| Compound | Space group | Case | Theory | Remark | Result |
|---|---|---|---|---|---|
| rhombohedral InMg<sub>3</sub>Ge<sub>8</sub> | R-3m | - | DFT-PBEsol | - | computed band-gap energy 0.00 eV |
| monoclinic SnSr<sub>2</sub>F<sub>8</sub> | C2/m | - | DFT (LDA) | - | computed direct band gap 4.702 eV |
| orthorhombic TaLaO<sub>4</sub> | - | - | r²SCAN+D3(BJ) | doubtful: it includes the strain energy of another functional's geometry | ΔE<sub>f</sub> -3.54 eV per atom |
| rhombohedral LuLiS<sub>2</sub> | R-3m | - | r²SCAN+D4 | - | mean electronic dielectric constant ε<sub>∞</sub> 5.463; static refractive index n(0) averaged over directions 2.337; birefringence (n<sub>e</sub> − n<sub>o</sub>) -0.221 |
| cubic SnIrHfLi | F-43m | - | mTASK | - | computed direct band gap 2.905 eV |
| trigonal GeS<sub>2</sub> | P3<sub>1</sub>21 | +1.5% biaxial strain parallel to (0001), zero out-of-plane strain | optB88-vdW | without LO-TO splitting | top zone-centre optical mode 369 cm^-1 |
| tetragonal ordered PdIn<sub>0.5</sub>Ga<sub>0.5</sub> | P4/mmm | - | optB88-vdW | - | electronic DOS in a window of about ±0.2 eV centered on the Fermi energy 0.357 states/eV per atom; mean Fermi speed 7.990 10⁵ m/s |
| monoclinic Au<sub>2</sub>ScYO<sub>6</sub> | P2/m | - | HISS+SOC | - | computed band-gap energy 2.42 eV |
| 3R-MoSe<sub>2</sub> | R3m | uniaxial ε_[1-100] = +1.5%, ε<sub>⊥</sub> = 0 | r²SCAN+D3(BJ) | - | lowest optical phonon frequency at Γ (imaginary shown as negative) 169.1 cm^-1 |
| scheelite VGdO<sub>4</sub> | - | - | HSEsol | - | lowest optical phonon frequency at Γ (imaginary shown as negative) 116.7 cm^-1 |
| orthorhombic AlGa<sub>2</sub>AsSb<sub>2</sub> | Imm2 | - | WC | without LO-TO splitting | top zone-centre optical mode 329 cm^-1 |
| orthorhombic PbNi<sub>4</sub>Sc | Cmmm | - | MACE-MPA-0 (machine-learned potential) | - | ΔE<sub>f</sub> -0.11 eV per atom |
| tetragonal NiCuMoTi<sub>3</sub> | I4/mmm | - | AM05 | - | electronic DOS in a window of about ±0.4 eV centered on the Fermi energy 1.126 states/eV per atom |
| tetragonal AgAlBaGe<sub>2</sub> | I-4m2 | - | DFT (r2SCAN) | - | ρλ along the c-axis 37.79 10⁻¹⁶ Ω m² |
| tetragonal Cu<sub>2</sub>SrTe<sub>2</sub> | I4/mmm | uniaxial strain ε = +1.2% along [100] | DFT (r2SCAN) | - | lowest optical phonon frequency at Γ (imaginary shown as negative) 10.21 cm^-1 |
| hexagonal GaPt<sub>2</sub>Sc | P6<sub>3</sub>/mmc | - | TM | - | computed band-gap energy 0.00 eV |
| Sr2CdI6 | P-31m | at 1.5 GPa | B1WC | - | computed direct band gap 3.200 eV |
| rhombohedral SnNiPtLa | R3m | - | PET-OMat-S (machine-learned potential) | - | incompressibility 85 GPa |
| Sn4SSeTe2 | R3m | +2.4% biaxial strain in the (11-20) plane | DFT (r2SCAN) | doubtful: the cells may differ in a second way, such as a distortion that only some of them made, so their differences needn't come from the stated change | strain energy E<sub>s</sub> 6.265 meV/atom |
| monoclinic GaIn<sub>2</sub>Y<sub>6</sub>P<sub>3</sub> | C2/m | biaxially strained by +0.5% in the (010) plane | hybrid DFT (HSE06) | - | computed band-gap energy 0.00 eV |
| Sn2Si3C4Ge | P3m1 | - | LDA+SOC | - | electronic DOS in a window of about ±0.2 eV centered on the Fermi energy 0.105 states/eV per atom |
| trigonal NbW<sub>3</sub>C<sub>2</sub>Si<sub>2</sub> | P3m1 | - | hybrid DFT (HSE06) | doubtful: it includes the strain energy of another functional's geometry | ΔE<sub>f</sub> -0.10 eV per atom |
| cubic Na<sub>2</sub>KP | Fm-3m | - | DFT-PBEsol | - | volume 22.9 Å^3/atom |
| orthorhombic NH<sub>4</sub>At | Imm2 | +2% biaxial strain parallel to (001), zero out-of-plane strain | N12 | - | strain energy E<sub>s</sub> 0.247 meV/atom; average in-plane normal stress (+ tensile, − compressive) 0.363 GPa |
| trigonal TaNbSi<sub>2</sub>C<sub>4</sub> | P3m1 | uniaxial strain ε = -2.4% along [11-20] | optB88-vdW | - | volume 12.3 Å^3/atom |
| trigonal GaInSc<sub>2</sub>N<sub>4</sub> | P3m1 | uniaxial strain ε = +1.6% along [0001] | optB88-vdW | - | strain energy E<sub>s</sub> 1.126 meV/atom; uniaxial stress (tension positive) 1.785 GPa |
| monoclinic Ga<sub>2</sub>InBAs<sub>4</sub> | Cm | - | DFT-PBEsol | - | Debye characteristic temperature from elastic data 331.2 K |
| rhombohedral ordered ZnS<sub>0.2</sub>Te<sub>0.8</sub> | R3m | - | Stillinger-Weber (force field) | - | volume 26.5 Å^3/atom |
| AuCu2In | P4/mmm | - | PET-MAD-S 1.6 (machine-learned potential) | - | ΔE<sub>f</sub> -0.04 eV per atom |
| Sr2Rh3Sn | R-3m | - | DFT (r2SCAN) | - | basal-plane ρ<sub>e</sub>-ph at 300 K 39.13 μΩ·cm; ρ<sub>ph</sub>(300 K) along c 25.66 μΩ·cm; λ<sub>e</sub>-ph 0.491; mean free path of electrons at 300 K 6.072 nm |
| orthorhombic CdSr<sub>2</sub>PSb | Cmc2<sub>1</sub> | constrained to the Sr<sub>2</sub>CdAsSb lattice | PET-OMat-S (machine-learned potential) | - | lowest optical phonon frequency at Γ (imaginary shown as negative) 50.04 cm^-1 |
| Ba2ZnGe | Fm-3m | - | hybrid DFT (HSE06) | - | lowest optical phonon frequency at Γ (imaginary shown as negative) 66.27 cm^-1 |